compound	symmetry	system	theory	remark	result
TiSi	Pnma, no. 62	Si randomly substituted for Ti, c = 6.2/100 per lattice site, or 12% relative to Ti sites only	PBEsol	many defects may have changed form on relaxing	mass per unit volume 4.16 g cm⁻³; ΔV/V_0 vs. the defect-free crystal with equal site count (uncertainty ≥ 0.5 percentage points) 0.9 %
solid Hf(C17H33N2Si2)(Me) (C17H33N2Si2 has SMILES CC(C)(C)[N-][Si](C)(C)c1cc[c-]([Si](C)(C)[N-]C(C)(C)C)c1)	-	molecular crystal, P21/c symmetry, primitive-cell Z = 4, hypothetical structure with the Zr analogue as template	rev-vdW-DF2	-	volumetric mass density 1.566 g cm⁻³; length of the unique-axis lattice vector 13.828 Å
solid Hf(C14H24N)(C7H7) (C14H24N has SMILES Cc1c(C(C)(C)C)[n-]c(C(C)(C)C)c1C, C7H7 has SMILES C1=CC=C[CH-]C=C1)	-	molecular crystal, space group P212121, 4 formula units per primitive cell, hypothetical packing copied from the Zr analogue	rev-vdW-DF2	-	volumetric mass density 1.698 g cm⁻³; shortest of the three unit-cell edge lengths 9.516 Å; middle lattice constant 13.825 Å; longest lattice parameter 14.148 Å
monoclinic (P21/c) HfO2 with Pr on 6.25% of the cation sites and compensating vacancies on 1.56% of the O sites	-	stress-free, one quasi-random Hf30Pr2O63 cell	r²SCAN+rVV10	-	mass per unit volume 9.921 g cm⁻³; effective frequency of the polar lattice vibrations 334 cm-1
m-ZrO2 (P21/c) with Si on 6.25% of cation sites, arranged so the dopants fill neighbouring cation planes in turn, the planes normal to the polar phase's b axis	-	Zr30Si2O64 periodic cell, no epitaxial constraint, relaxed lattice	r²SCAN+rVV10	the monoclinic phase is strongly distorted	mass per unit volume 5.694 g cm⁻³; effective frequency of the polar lattice vibrations 356 cm-1
solid C16H48SSi8 (SMILES C[Si](C)(C)[Si]1([Si](C)(C)C)S[Si]([Si](C)(C)C)([Si](C)(C)C)[Si](C)(C)[Si]1(C)C)	-	molecular solid, P2/c, 2 f.u. per primitive cell	rev-vdW-DF2	-	volumetric mass density 1.062 g cm⁻³; length of the unique-axis lattice vector 8.629 Å
AlCu	C2/m, no. 12	Cu randomly substituted for Al, c = 3.0/100 per lattice site, or 6% relative to Al sites only	PBEsol	-	mass per unit volume 5.70 g cm⁻³; ΔV/V_0 vs. the defect-free crystal with equal site count (uncertainty ≥ 0.5 percentage points) -0.8 %
ZrO2:Ca (Pca2₁, 3.12% cation-site substitution, 1.56% of O sites vacant for charge balance)	-	(001) layer biaxially strained by +3%, one Zr31CaO63 quasirandom cell, no configurational averaging	r²SCAN+rVV10	-	mass per unit volume 5.657 g cm⁻³; effective frequency of the polar lattice vibrations 269 cm-1